Simulation summary

r²SCAN+rVV10, from the optical spectrum gives CdSb8As [R-3m] a free-carrier plasma energy of 7.16 eV.
r²SCAN, from the optical spectrum gives Mg2Pd2Sn [R-3m] a free-carrier plasma energy of 6.78 eV.
r²SCAN, from the optical spectrum gives NaPd₂In [I4/mmm] a free-carrier plasma energy of 6.47 eV.
r²SCAN, from the optical spectrum predicts that SrMgBiSb [P4/nmm] has a free-carrier plasma energy of 4.72 eV.
r²SCAN, from the optical spectrum gives BaCu₂Sb₂ [P4/nmm] a free-carrier plasma energy of 4.53 eV.
r²SCAN, from the optical spectrum gives TiTa3S8 [P-3m1] a free-carrier plasma energy of 3.89 eV.
r²SCAN, from the optical spectrum predicts that ThSi2-type YSi2 [I41/amd] has a free-carrier plasma energy of 5.61 eV.
PBEsol, from the optical spectrum gives SrZn₂ [Imma] (wavelength: 633, thickness: 10) a free-carrier plasma energy of 3.78 eV.
r²SCAN+rVV10, from the optical spectrum gives LiIn₃Bi [R3m] a free-carrier plasma energy of 3.55 eV.
r²SCAN, from the optical spectrum predicts that Ni₅InP [P4/mmm] (wavelength: 633, thickness: 10) has a free-carrier plasma energy of 3.06 eV.
r²SCAN, from the optical spectrum predicts that LiSrPt [Pnma] has a free-carrier plasma energy of 3.04 eV.
r²SCAN, from the optical spectrum gives Li2PtP [R3m] a free-carrier plasma energy of 5.90 eV.
r²SCAN, from the optical spectrum predicts that LiSbTe [F-43m] (wavelength: 250, thickness: 10) has a free-carrier plasma energy of 9.99 eV.
r²SCAN, from the optical spectrum gives Cu₃Al [I4/mmm] a free-carrier plasma energy of 8.73 eV.
r²SCAN, from the optical spectrum predicts that LiCaAl [Pnma] has a free-carrier plasma energy of 2.30 eV.
r²SCAN, from the optical spectrum gives BaPdSi₃ [I4mm] a free-carrier plasma energy of 5.01 eV.